At the DFT-PBEsol level, In3Al2BN6 (P31m, No. 157) (remark: doubtful: it includes the strain energy of another functional's geometry) shows an alloy formation enthalpy from the P3m1 parent compounds InAlN2 and InBN2 of -7.655 meV/atom.